First-principles data

compound	system	method	remark	0 K bond dissociation energy [eV]
the gas-phase dissociation SbH(NEtMe)2 → SbH(NEtMe) + NEtMe	-	ωB97M-V//ωB97X-D3(BJ)	not checked against measurements	2.12
gas-phase dissociation TeCl(NEt2) → Te(NEt2) + Cl	-	CCSD(T)//ωB97X-D3(BJ)	not checked against measurements	2.72
gas-phase dissociation SnMe3(iPr) → SnMe2(iPr) + CH3	-	CCSD(T)//ωB97X-D3(BJ)	not checked against measurements	2.99
the gas-phase dissociation HfCl4(C2H4) → HfCl4 + C2H4	-	CCSD(T)//ωB97X-D3(BJ)	not checked against measurements	0.17
TiCl₄(NH₃)(g) dissociating to TiCl₄(g) and NH₃(g)	-	CCSD(T)//ωB97X-D3(BJ)	not checked against measurements; some of this molecule's thresholds have a large triples correction	0.66
gas-phase dissociation AsMe2(OtBu) → AsMe2 + OtBu	-	CCSD(T)//ωB97X-D3(BJ)	not checked against measurements	3.24
the gas-phase dissociation SbCl3(NHMe2) → SbCl3 + HNMe2	-	CCSD(T)//ωB97X-D3(BJ)	not checked against measurements	0.61
gas-phase dissociation GeMe2(NMe2) → GeMe(NMe2) + CH3	-	CCSD(T)//ωB97X-D3(BJ)	not checked against measurements	1.43
gas-phase dissociation Y(OH)(OiPr)2 → Y(OiPr)2 + OH	-	r2SCAN-D4//ωB97X-D3(BJ)	not checked against measurements	5.08
gas-phase dissociation Cr(CO)4(NCMe) → Cr(CO)4 + MeCN	NCMe: acetonitrile	r2SCAN-D4//ωB97X-D3(BJ)	not checked against measurements	1.53
gas-phase dissociation CoF(iPr-amd) → Co(iPr-amd) + F	iPr-amd: N,N'-diisopropylacetamidinato	B2GP-PLYP-D3(BJ)//ωB97X-D3(BJ)	not checked against measurements; spin-contaminated; an electronic state is unsure	6.02
gas-phase dissociation Pt(C2Me2)(CO)2 → Pt(CO)2 + MeC≡CMe	C2Me2: 2-butyne	ωB97M-V//ωB97X-D3(BJ)	not checked against measurements	1.24
the gas-phase dissociation WF6(thf) → WF5(thf) + F	thf: tetrahydrofuran	PBE0-D3(BJ)//ωB97X-D3(BJ)	not checked against measurements	3.70
gas-phase dissociation AsMe2Ph → AsMe2 + Ph	-	CCSD(T)//ωB97X-D3(BJ)	not checked against measurements	3.27
gas-phase dissociation VHEt3 → VEt3 + H	-	B2GP-PLYP-D3(BJ)//ωB97X-D3(BJ)	not checked against measurements	2.26
gas-phase dissociation AlMe2(iPr-amd) → AlMe2 + iPr-amd	iPr-amd: N,N'-diisopropylacetamidinato	B2GP-PLYP-D3(BJ)//ωB97X-D3(BJ)	not checked against measurements	5.36
gas-phase dissociation Mg(NH2)(OtBu) → Mg(OtBu) + NH2	-	CCSD(T)//ωB97X-D3(BJ)	not checked against measurements	3.58
gas-phase dissociation CrO2(OiPr)2 → CrO2(OiPr) + OiPr	-	B2GP-PLYP-D3(BJ)//ωB97X-D3(BJ)	not checked against measurements; the double hybrid and the other functionals disagree; spin-contaminated	5.99
gas-phase dissociation CoCp(CO)(NMe3) → Co(CO)(NMe3) + Cp	-	r2SCAN-D4//ωB97X-D3(BJ)	not checked against measurements; a ground state's spin is unsure	2.78
gas-phase dissociation CoCp(C2Me2)(CO) → Co(C2Me2)(CO) + Cp	C2Me2: 2-butyne	PBE0-D3(BJ)//ωB97X-D3(BJ)	not checked against measurements; the double hybrid and the other functionals disagree	2.86
gas-phase dissociation Nb(tBu)F₄ → NbF₄ + tBu	-	r2SCAN-D4//ωB97X-D3(BJ)	not checked against measurements	1.96
the gas-phase dissociation GaCp3 → GaCp2 + Cp	-	B2GP-PLYP-D3(BJ)//ωB97X-D3(BJ)	not checked against measurements	2.71
gas-phase dissociation SnMe2(CF3) → SnMe2 + CF3	-	CCSD(T)//ωB97X-D3(BJ)	not checked against measurements	1.71